Cu₂CdSiTeS₃ (Cm) by r2SCAN meta-GGA → lattice dilation term of the bandgap temperature coefficient at 300 K -0.12 meV/K, band gap shift due to zero-point lattice expansion -22 meV, band gap shift at 300 K due to zero-point and thermal lattice expansion -43 meV